Computed values

Crystal & Symmetry & Case & Functional & Remark & E_form (EF at midgap) [eV] \\
\hline
Cu4SiP8 & I41/a & P vacancy, site 16f at 0.15 0.48 0.1, in the growth that favours it most & r2SCAN with HSE06 band edges & further charges may be stable & 1.88 \\
t-AlF3 & - & point defect Li_i, in the growth that favours it most & r2SCAN with HSE06 band edges & further charges may be stable & -1.16 \\
antifluorite Na2Se & Fm-3m & point defect Pr_Na, in the growth that favours it most & r2SCAN+rVV10 with HSE06 band edges & further charges may be stable & -0.27 \\
K4BeP2 & R-3m & point defect Li_Be, in the growth that favours it most & r2SCAN+rVV10 with HSE06 band edges & further charges may be stable & 0.88 \\
HfS2 & R-3m & Cl on S's site, site 6c at 0 0 0.21, in the growth that favours it most & r2SCAN+rVV10 with HSE06 band edges & - & -0.49 \\
Ba2Nb2O7 & Cmc21 & Ba vacancy, site 4a at 0 0.05 0, in the growth that favours it most & r2SCAN with HSE06 band edges & - & 1.33 \\
cubic Zn2Ti3O8 & - & point defect Zn_Ti, in the growth that favours it most & r2SCAN with HSE06 band edges & further charges may be stable & 1.85 \\
Sr2ZnS3 & Pnma & point defect Li_Sr, site 4c at 0.24 0.25 0.96, in the growth that favours it most & r2SCAN with HSE06 band edges & further charges may be stable & 0.11 \\